With HSE06 hybrid DFT, we obtain for a (110)-oriented surface of NbRu5Si4 in P4/mmm, no. 123 (thickness t = 6.2 Å) a computed VBM–CBM gap of 0.00 eV.
Calculations on Hf2WGa2 in P4/mbm, no. 127 with DFT-LDA yield a computed VBM–CBM gap of 0.00 eV.
With HSE06 hybrid DFT, we obtain for a (100)-oriented surface of BaAg4Sb2 in P4_2/mnm, no. 136 (thickness t = 4.2 Å) a computed VBM–CBM gap of 0.00 eV.
Calculations on As2OS2 in P1, no. 1 with GW (G0W0@PBEsol) yield a computed VBM–CBM gap of 1.98 eV.
With sX-LDA, we obtain for a (11-20)-oriented surface of Sr2Au2PAs in P-6m2, no. 187 (thickness t = 4.4 Å) a computed VBM–CBM gap of 1.04 eV.
With HSE06 hybrid DFT, we obtain for ScVAs2O8 in C2/m, no. 12 a computed VBM–CBM gap of 3.30 eV.
With SG4, we obtain for a (100) slab of WB (thickness ≈ 10 Å, Mo substituted for the outermost W) a computed VBM–CBM gap of 0.00 eV.
Calculations on the (101) surface of Nb8Ru in I4/mmm (12.3 Å film) with r2SCAN+SOC yield a computed VBM–CBM gap of 0.00 eV.